Calculated properties

At the r2SCAN level, Nb6In3C4 (P-6m2) shows a density of 8.04 g cm⁻³, a cohesive energy per atom of 6.41 eV atom⁻¹ and a density of states at the Fermi energy of 0.359 per eV per atom.